First-principles data

surface reaction CH3CH2I_ads → CH3CHI_ads + H_ads on Mo(110) with 3.6 × 10¹⁴ cm⁻² of preadsorbed PF3, periodic surface cell of 1.12 square nanometres by rev-vdW-DF2 (remark: this method missed its lab check on clean surfaces' barriers; the path may rise further; only an estimate, as no saddle converged; further bonds break past the saddle; the top lies below the separated reactants or products) → activation energy (Ea) relative to the adsorbed reactant state 0.64 eV, reverse Ea relative to isolated adsorbed products -1.07 eV
reaction SiH2F2* → SiHF2* + H* on Si-terminated ZrSi2(021) (axes c < a < b) by r²SCAN+rVV10//rev-vdW-DF2 (remark: the same calculation in rev-vdW-DF2 missed its lab check; DFT didn't follow the whole path) → activation energy (Ea) relative to the adsorbed reactant state 0.21 eV, transition-state energy relative to the gas-phase reactant -0.16 eV
reaction Rh(EtCp)(cod)* → Rh(cyclo[CCH2CH2CHCHCH2CH2CH])(EtCp)* + H* on Rh(100), cod: 1,5-cyclooctadiene by optB88-vdW//rev-vdW-DF2 (remark: the same calculation in rev-vdW-DF2 missed its lab check; an adsorbed state has a lower form, perhaps behind a barrier; the path may rise further; only an estimate, as no saddle converged; further bonds break past the saddle) → activation energy (Ea) relative to the adsorbed reactant state 0.12 eV
splitting of surface-bound CH3CHCH3 into surface-bound CH3CHCH2 and one hydrogen adatom on the silicon/titanium-terminated (131) face of C54 TiSi2 (a-axis shortest, c-axis longest) by optB88-vdW//rev-vdW-DF2 (remark: the same calculation in rev-vdW-DF2 missed its lab check) → activation energy (Ea) relative to the adsorbed reactant state 0.69 eV